DFT results

| Crystal | Symmetry | System | Functional | Result |
|---|---|---|---|---|
| tetragonal ZrIrCuZn | I-4m2, tetragonal | in the ZrIrPtZn lattice | r²SCAN | bulk resistivity × MFP, basal plane 17.28 10⁻¹⁶ Ω m²; ρ0 × λ (∥ c) 12.39 10⁻¹⁶ Ω m² |
| rhombohedral ScTaO2 | R3m, rhombohedral | - | r²SCAN | bulk resistivity × MFP, basal plane 18.95 10⁻¹⁶ Ω m²; ρ0 × λ (∥ c) 84.33 10⁻¹⁶ Ω m² |
| fcc iridium | Fm-3m, cubic | under biaxial strain of -1.6% in the (111) plane | GGA-PBEsol | bulk resistivity × MFP, basal plane 3.689 10⁻¹⁶ Ω m²; ρ0 × λ (∥ c) 3.505 10⁻¹⁶ Ω m²; strain energy 19.84 meV per atom; half-trace of the in-plane stress tensor (compression negative) -14.78 GPa |
| tetragonal NbSiSb | P4/nmm, tetragonal | - | GGA-PBEsol | bulk resistivity × MFP, basal plane 41.85 10⁻¹⁶ Ω m²; ρ0 × λ (∥ c) 48.30 10⁻¹⁶ Ω m²; Voigt-Reuss-Hill Poisson ratio ν_VRH 0.203; longitudinal acoustic velocity (polycrystalline average) 6.242 km s⁻¹; polycrystalline transverse sound velocity 3.812 km s⁻¹; θD^el 479.2 K |